DFT results

According to LDA, a (001)-oriented surface of AuNiY (space group #14) (10.3 Å film) has a density of states within about 0.2 eV of the Fermi level of 0.677 states/eV per atom.
According to SG4, a (100)-oriented surface of NbNiTa (space group #70) (7.5 Å film) has a density of states within about 0.2 eV of the Fermi level of 1.138 states/eV per atom.
At the r2SCAN level, a (100)-oriented surface of CoFePt2 (space group #139) (9.4 Å film) shows a density of states within about 0.2 eV of the Fermi level of 0.629 states/eV per atom, a spin polarisation near the Fermi level of -41.39 % and a largest spin moment on one atom of 3.378 μB.
At the r2SCAN level, a (010)-oriented surface of HfNiP (space group #62) (7.3 Å film) shows a density of states within about 0.2 eV of the Fermi level of 0.771 states/eV per atom.
According to PBEsol, the (11-20) surface of Ta2MoN3 (space group P-6m2) (4.4 Å film) has a density of states within about 0.2 eV of the Fermi level of 0.823 states/eV per atom.
According to rev-vdW-DF2, the (10-10) surface of CaPtGe (space group P-62m) (6.1 Å film) has a density of states within about 0.2 eV of the Fermi level of 0.461 states/eV per atom.
According to HSE06, a (100)-oriented surface of Mo4TaW4 (space group #139) (9.5 Å film) (remark: doubtful) has a density of states within about 0.2 eV of the Fermi level of 0.549 states/eV per atom.
According to WC, a (110)-oriented surface of GaPdZr2 (space group #123) (8.5 Å film) has a density of states within about 0.2 eV of the Fermi level of 1.097 states/eV per atom.
According to SG4, a (10-10) film of GaYZn2 (about 7 Å thick (on the ordered crystal's own axes), with La for the outermost Y) has a density of states within about 0.2 eV of the Fermi level of 0.540 states/eV per atom.
According to HISS, a (001)-oriented surface of Ag4As2Ba (space group #136) (10.7 Å film) has a density of states within about 0.2 eV of the Fermi level of 0.173 states/eV per atom.
According to PBEsol, a (010)-oriented surface of Pu (space group #70) (12.4 Å film) has a density of states within about 0.2 eV of the Fermi level of 2.594 states/eV per atom.
According to PBEsol, a (100) film of Pd3Pt2Zn2 (about 13 Å thick (on the ordered crystal's own axes), with Ni for the outermost Pd) (remark: doubtful: the average over energy may be far from the value at the Fermi level itself, and can even change the other way) has a density of states within about 0.2 eV of the Fermi level of 0.876 states/eV per atom.
According to vdW-DF3-opt1, a (001) film of CdSn4Se5 (about 15 Å thick ({100} on the underlying cubic axes), with Te for the outermost Se) has a density of states within about 0.2 eV of the Fermi level of 0.304 states/eV per atom.
According to rVV10, a sheet of NbSSe3W (space group #31) (2 layers) has a density of states within about 0.2 eV of the Fermi level of 0.484 states/eV per atom.
At the SG4 level, the (10-10) surface of TiCu3Al2 (space group P63/mmc) (10.6 Å film) shows a density of states within about 0.2 eV of the Fermi level of 0.620 states/eV per atom.
At the r2SCAN level, a (101)-oriented surface of MoPt (space group #123) (9.0 Å film) shows a density of states within about 0.2 eV of the Fermi level of 0.923 states/eV per atom.